[hybrid DFT (HSE06)] rhombohedral Ca₃Pt₈In (R3m, rhombohedral), zinc atom occupying an indium lattice site, 1 in every 4 substituted (remark: doubtful: it includes the strain energy of another functional's geometry): substitution energy = 0.46 eV
[hybrid DFT (HSE06)] rhombohedral K₂TlGaF₆ (R3̄, rhombohedral), bromine atom occupying a fluorine lattice site, 1 in every 18 substituted: substitution energy = 2.31 eV
[r²SCAN+D3(BJ)] tetragonal silver metaborate (AgBO₂) (I4̄2d, tetragonal), sulfur atom occupying an oxygen lattice site, 1 in every 16 substituted: substitution energy = 2.14 eV
[hybrid DFT (HSE06)] Cs2PtH4 (P42/mnm), Cu substituting for Pt, 1 in 4 (remark: doubtful: it includes the strain energy of another functional's geometry): substitution energy = 3.12 eV
[hybrid DFT (HSE06)] orthorhombic scandium(III) sulfide (Sc₂S₃) (Fddd, orthorhombic), antimony atom occupying a scandium lattice site (site 1 of 2), 1 in every 16 substituted: substitution energy = 5.20 eV
[optPBE-vdW] Ag2Ga2STe3 (C2), As substituting for Te (site 1 of 2), 1 in 12 (remark: doubtful: it includes the strain energy of another functional's geometry): substitution energy = 0.91 eV
[OFR2] orthorhombic ScNiZn₄ (Pmma, orthorhombic), tungsten atom occupying a scandium lattice site, 1 in every 4 substituted (remark: doubtful: it includes the strain energy of another functional's geometry): substitution energy = 2.82 eV
[hybrid DFT (HSE06)] monoclinic monocalcium aluminate (CaAl₂O₄) (P2₁/m, monoclinic), lead atom occupying an aluminum lattice site (site 1 of 2), 1 in every 8 substituted: substitution energy = 8.53 eV
[SevenNet-l3i5 (machine-learned potential)] cubic HfZrAl₄ (F4̄3m, cubic), tungsten atom occupying a zirconium lattice site, 1 in every 4 substituted: substitution energy = 2.46 eV
[DFT (PBEsol)] Mn6GaGe (P-6m2), Ni substituting for Mn (site 2 of 2), 1 in 18 (remark: doubtful: the cells may be in different spin or electronic states, so their differences needn't come from the stated change): substitution energy = -0.69 eV
[DFT (PBEsol)] TiIr2Ga (P4/mmm), Al substituting for Ga, 1 in 8: substitution energy = -0.79 eV
[PET-MAD-S 1.6 (machine-learned potential)] CdHg2S3 (Cc), Se substituting for S (site 3 of 3), 1 in 18: substitution energy = 0.02 eV
[SOGGA] tetragonal indium bismuthide (InBi) (P4/nmm, tetragonal), ruthenium atom occupying an indium lattice site, 1 in every 16 substituted (remark: doubtful: it includes the strain energy of another functional's geometry): substitution energy = 1.29 eV
[r²SCAN+SOC] trigonal Ba₃ScHf₂O₉ (P3̄m1, trigonal), zirconium atom occupying a hafnium lattice site, 1 in every 4 substituted (remark: doubtful: it includes the strain energy of another functional's geometry): substitution energy = 0.27 eV
[BEEF-vdW] tetragonal BaZn₂Sb₂ (I4/mmm, tetragonal), silicon atom occupying an antimony lattice site, 1 in every 10 substituted (remark: doubtful: it includes the strain energy of another functional's geometry): substitution energy = 0.92 eV
[hybrid DFT (HSE06)] orthorhombic Ga₃AlP₂As₂ (Amm2, orthorhombic), germanium atom occupying an arsenic lattice site, 1 in every 8 substituted: substitution energy = 1.93 eV
[hybrid DFT (HSE06)] rhombohedral Nb₂Fe₃Co (R3̄m, rhombohedral), nickel atom occupying an iron lattice site, 1 in every 12 substituted (remark: doubtful): substitution energy = -0.13 eV
[DFT (PBEsol)] monoclinic Ag₂SiTe₃ (Cm, monoclinic), mercury atom occupying a silver lattice site, 1 in every 12 substituted (remark: doubtful): substitution energy = 0.39 eV
[DFT (PBEsol)] trigonal Ga₆P₃AsSb₂ (P3m1, trigonal), tin atom occupying an antimony lattice site (site 2 of 2), 1 in every 6 substituted: substitution energy = 0.46 eV
[DFT (r2SCAN)] monoclinic Cd₄Zn₂STe₅ (Cm, monoclinic), selenium atom occupying a tellurium lattice site (site 1 of 5), 1 in every 15 substituted: substitution energy = -0.50 eV
[DFT (r2SCAN)] cubic BeTi (Pm3̄m, cubic), zirconium atom occupying a titanium lattice site, 1 in every 32 substituted: substitution energy = 0.35 eV
[rSCAN] rhombohedral Na₂TaBiO₆ (R3, rhombohedral), lead atom occupying a sodium lattice site (site 2 of 2), 1 in every 8 substituted (remark: doubtful: it includes the strain energy of another functional's geometry): substitution energy = 1.12 eV
[MACE-MPA-0 (machine-learned potential)] monoclinic KGaH (C2/m, monoclinic), barium atom occupying a potassium lattice site, 1 in every 24 substituted: substitution energy = -0.54 eV
[DFT-LDA] tetragonal La₄AgZn₃ (P4/mmm, tetragonal), zirconium atom occupying a lanthanum lattice site (next to 4 Ag, 6 La and 4 Zn), 1 in every 16 substituted (remark: doubtful: it includes the strain energy of another functional's geometry): substitution energy = 0.51 eV